Simulation summary

1. chalcopyrite zinc germanium diarsenide: hybrid DFT (HSE06) computed band gap Eg 0.97 eV; vs expt.: band gap 1.15 eV (chalcopyrite, at Γ)
2. 1T-hafnium(IV) selenide (space group P-3m1, #164), -1.5% uniaxial strain along [11-20]: HSE06+D3(BJ) computed band gap Eg 0.96 eV; vs expt.: unstrained HfSe2 (P-3m1): band gap 1.1 eV
3. Rb2LiRhBr6 (rubidium lithium rhodium bromide) (space group P-3m1, #164): hybrid DFT (HSE06) computed band gap Eg 3.05 eV
4. PbMg2SiAs4 (space group I-4, #82): DFT-PBEsol computed band gap Eg 0.59 eV
5. In3Al3Sb2As4 (space group P3m1), at 2 GPa: DFT (r2SCAN) computed band gap Eg 0.71 eV
6. PdNi2Sn4 intermetallic (space group R-3m, #166), at 4 GPa: hybrid DFT (HSE06) computed band gap Eg 0.00 eV
7. MgZrN2 (space group R-3m): sX-LDA computed band gap Eg 1.76 eV
8. Ru2Ni intermetallic (space group P-62m, #189): HISS computed band gap Eg 0.00 eV
9. AgSnSb (silver tin antimonide) (space group F-43m, #216), +0.75% uniaxial strain along [001]: DFT-PBEsol computed band gap Eg 0.00 eV
10. In2GeBi2 (space group C2/m, #12): BLYP computed band gap Eg 0.00 eV
11. AlGa3BP5 (space group R3m, #160), -2.25% uniaxial strain along [11-20], other dimensions held: r²SCANh computed band gap Eg 1.56 eV
12. Ag3CuCl4 (silver copper chloride) (space group I-42m, #121), +1.2% biaxial strain in the (100) plane: r²SCAN+rVV10 computed band gap Eg 0.71 eV
13. WHfGe2Si2 (space group P4mm, #99), on the lattice of NbWGe2Si2: DFT-PBEsol computed band gap Eg 0.00 eV
14. ScInN2 (scandium indium nitride) (space group R-3m, #166), +2.4% biaxial strain in the (0001) plane, other dimensions held: optB86b-vdW computed band gap Eg 1.73 eV
15. HgZn2Se2Te (space group Cm, #8), +2.25% shear strain between [100] and [010]: hybrid DFT (HSE06) computed band gap Eg 0.27 eV
16. Mg6Ti2NbPb3 (space group C2/m): DFT (r2SCAN) computed band gap Eg 0.00 eV